Calculations on tetragonal LuBiO₂Cl₂ (P4mm) with r²SCAN+rVV10 yield a magnetic moment of 0.00 μ_B/atom.
Calculations on cubic Fe₉Co₁₆Al₇ (Fm3̄m) with r2SCAN meta-GGA yield a density ρ of 7.47 g cm⁻³, a decomposition energy ΔE_d (compound minus competing phases) of -2 meV per atom, a cohesive energy of 4.84 eV/atom and a density of states at the Fermi level of 0.17 per eV per atom.
With r²SCANh, we obtain for orthorhombic BiScO₃ (Pnma) an E_form of -2.52 eV/atom.
With HSE06 hybrid DFT, we obtain for tetragonal Ba₂TaAg₃P₄ (P4₂/nnm) a calculated band gap E_g of 0.00 eV.
With r²SCAN+U, we obtain for triclinic MnAu(SO₄)₂ (P1̄) a magnetic moment of 0.33 μ_B/atom.
With r²SCAN+U, we obtain for hexagonal BiFeO₃ (P6₃/mmc) a shear modulus G of 50 GPa and an E of 136 GPa.
Calculations on tetragonal MgGa₂S₄ (I4̄) with r²SCAN+rVV10 yield a hole effective mass in the heaviest direction of 1.55 m_0, a density of states effective mass of holes m_dh of 2.93 m_0, an energy separation between the highest and second-highest valence bands at the VBM k-point of 0.07 eV and a minimum VB1–VB2 splitting over states near the VBM of 0.02 eV.
Calculations on orthorhombic ErGaO₃ (Pnma) with DFT (PBE) yield an E_form of -2.71 eV/atom.
Experiment gives B2O3 (phase not stated) a band gap of 9.0 eV. With HSE06 hybrid DFT, we obtain for monoclinic B₂O₃ (Cc) a calculated band gap E_g of 9.78 eV.
With HSE06 hybrid DFT, we obtain for LuBiF6 (P-6) a calculated smallest direct gap of 7.19 eV, a density ρ of 7.33 g cm⁻³ and a decomposition energy ΔE_d (compound minus competing phases) of 29 meV per atom.
Calculations on monoclinic TiIBr₂ (C2/m) with r²SCAN+U+rVV10 yield a density ρ of 4.40 g cm⁻³ and a decomposition energy ΔE_d (compound minus competing phases) of 8 meV per atom.
With DFT (PBE), we obtain for tetragonal LuTaO₄ (I4₁/a) an E_form of -3.19 eV/atom.